formula & system & functional & remark & ΔE relative to wurtzite [meV per formula unit] \\
\hline
rock salt Zn0.67Mg0.33O with Ge on 4.17% of the cation sites and compensating vacancies on 4.17% of the cation sites & stress-free, one quasi-random Zn28Mg16Ge2O48 cell & r²SCAN+rVV10 & this method missed its lab check & -43.7 \\
zinc-blende-type Zn$_{0.67}$Mg$_{0.33}$O alloyed with Ce, with cation-site fractions of 2.08% Ce and 2.08% compensating vacancies & 0 GPa, Zn$_{30}$Mg$_{16}$CeO$_{48}$ quasirandom supercell, single configuration & r²SCAN+rVV10 & not checked against measurements & 30.4 \\
sphalerite-type ZnO with 8.33% Na occupancy of the cation sites and a compensating vacancy fraction of 4.17% on the O sites & 0 GPa, Zn$_{44}$Na$_{4}$O$_{46}$ quasirandom supercell, single configuration & HSE06 on r²SCAN+rVV10 geometries & not checked against measurements & 27.2 \\
Be+Sn co-substituted rocksalt AlN (cation-site fractions: 4.17% Be, 4.17% Sn) & 0 GPa, Al$_{44}$Be$_{2}$Sn$_{2}$N$_{48}$ quasirandom supercell, single configuration & DFT (LDA) & the same calculation in r2SCAN+rVV10 missed its lab check & 254.2 \\